First-principles data

Calculations on μ-Nb6Co7 (R-3m) with PBEsol yield a magnetic moment of 0.08 μB per atom.

Calculations on HfV₃O₈ (C2/m, No. 12) with r²SCAN yield a mean atomic volume of 10.4 A^3/atom.

With PBEsol, we obtain for U₂SbN₂ (P3̄m1, No. 164) a θD from the mean sound velocity of 316.5 K.

Calculations on PbGe₂SSe₂ (Imm2, No. 44) (at 2 GPa) with LAK yield a calculated minimum direct energy gap of 0.902 eV.

Calculations on Co₅PtCu (I4mm, No. 107) with SevenNet-0 (machine-learned potential) yield an elastic stiffness constant C44 of 69.47 GPa, a νH of 0.371, a longitudinal sound speed in the polycrystalline material of 5.038 km s⁻¹, an aggregate shear-wave velocity VS of 2.280 km s⁻¹ and a θD from the mean sound velocity of 336.7 K.

With r²SCAN, we obtain for ordered InP₀.₈₇₅Sb₀.₁₂₅ (P4̄m2, No. 115) a ρ of 4.867 g/cc, a mean NN distance of 2.572 Å, a lattice parameter a of 8.473 Å, a c of 5.975 Å and a mean bond length between the P site and its 4 nearest neighbours of 2.570 Å.

Calculations on ordered RhAl₀.₆₂₅Ga₀.₃₇₅ (P1, No. 1) (P1 order with 58% unlike pairs) with PBEsol yield a formation energy from the elements of -0.82 eV per atom.

With PBEsol, we obtain for AgZnTe2 (Fdd2) a mean density of states in a window of roughly ±0.4 eV centred on EF of 0.572 states/eV per atom.